First-principles data

formula	space group	case	method	remark	result
Na3N	Pm-3m	P substituting for N, 1 in 8	revTPSS	doubtful: it includes the strain energy of another functional's geometry	substitution energy -1.76 eV
RuBiO4	P21/c	(001) surface, 3.7 Å film	PBEsol	-	surface energy 0.58 J/m²
caesium manganese bromide	P6_3/mmc	(10-10) slab, 19.6 Å thick layer	r2SCAN+rVV10	not the ground state	largest spin moment on one atom 4.607 μB
HgCu2SiS2Se2	Fmm2	(1 1 0) slab, 11.1 Å thick layer	r2SCAN	-	ionization energy 5.64 eV
ordered Hg0.8Zn0.2S	I-4m2	(1 0 0) slab, 8.1 Å thick layer	PBEsol	-	calculated smallest direct gap 0.787 eV
Ga3Nb4Ta	I4/mcm	-	r2SCAN	-	density of states within about 0.4 eV of the Fermi level 0.616 states/eV per atom
BaIn2Te4	I422	(100) surface, 16.9 Å film	PBEsol	-	ionization energy 5.32 eV
BiIn3Sb2Te9	Cm	sheet, 2 layers	r2SCAN+rVV10+SOC	doubtful	electron affinity 4.96 eV